Calculated properties

r²SCAN+rVV10 predicts that polar orthorhombic (Pca21) Hf0.5Zr0.5O2 with Sr on 6.25% of the cation sites and W on 6.25% of the cation sites (stress-free, one quasi-random Hf14Zr14Sr2W2O64 cell, single domain, axis 1 the long one and 3 along the polarization as counted from fluorite) (remark: not checked against measurements) has an e33 of -1.80 C m⁻², an e31 of -2.20 C m⁻², an e32 of -1.78 C m⁻², an e15 of -0.28 C m⁻² and an e24 of 0.71 C m⁻².
DFT (LDA) gives polar orthorhombic (Pca21) Hf0.5Zr0.5O2 with Pr on 6.25% of the cation sites and compensating vacancies on 1.56% of the O sites (stress-free, one quasi-random Hf15Zr15Pr2O63 cell, single domain, axis 1 the long one and 3 along the polarization as counted from fluorite) (remark: not checked against measurements) an e33 of -1.72 C m⁻², an e31 of -1.13 C m⁻², an e32 of -1.60 C m⁻², an e15 of -0.16 C m⁻² and an e24 of 0.71 C m⁻².
DFT (LDA) gives polar orthorhombic (Pca21) ZrO2 with Ca on 6.25% of the cation sites and Ta on 12.5% of the cation sites (stress-free, one quasi-random Zr26Ta4Ca2O64 cell, single domain, axis 1 the long one and 3 along the polarization as counted from fluorite) (remark: not checked against measurements) an e33 of -1.39 C m⁻², an e31 of -1.18 C m⁻², an e32 of -1.60 C m⁻², an e15 of -0.07 C m⁻² and an e24 of 0.94 C m⁻².
DFT (LDA) predicts that HfO₂:Y (Pca2₁, Y on 6.25% of cation sites, 1.56% of O sites vacant for charge balance), dopants filling adjacent (010) cation planes in turn (zero stress, Hf₃₀Y₂O₆₃ supercell, single domain, axis 1 ∥ long axis, axis 3 ∥ P (fluorite reference)) (remark: not checked against measurements) has an e33 of -1.59 C m⁻², an e31 of -1.18 C m⁻², an e32 of -1.42 C m⁻², an e15 of -0.14 C m⁻² and an e24 of 0.67 C m⁻².
hybrid DFT (HSE06) gives the polar Pca2₁ phase of HfO₂ with 3.12 cat.% Al and 3.12 cat.% P (zero stress, single Hf₃₀AlPO₆₄ SQS, single domain, axis 1 ∥ long axis, axis 3 ∥ P (fluorite reference)) (remark: not checked against measurements; a more distorted form of the stress-free polar phase is lower) an e33 of -1.59 C m⁻², an e31 of -2.82 C m⁻², an e32 of -1.82 C m⁻², an e15 of -0.43 C m⁻² and an e24 of 0.59 C m⁻².
DFT (PBEsol) gives polar orthorhombic (Pca21) Hf0.5Zr0.5O2 with Al on 9.38% of the cation sites and V on 9.38% of the cation sites (stress-free, one quasi-random Hf13Zr13Al3V3O64 cell, single domain, axis 1 the long one and 3 along the polarization as counted from fluorite) (remark: not checked against measurements; functionals disagree widely) an e33 of -0.40 C m⁻².
hybrid DFT (HSE06) gives the polar Pca2₁ phase of ZrO₂ with 3.12 cat.% Sr and 6.25 cat.% Nb (zero stress, single Zr₂₉Nb₂SrO₆₄ SQS, single domain, axis 1 ∥ long axis, axis 3 ∥ P (fluorite reference)) (remark: not checked against measurements) an e33 of -1.50 C m⁻², an e31 of -2.49 C m⁻², an e32 of -1.95 C m⁻², an e15 of -0.34 C m⁻² and an e24 of 0.74 C m⁻².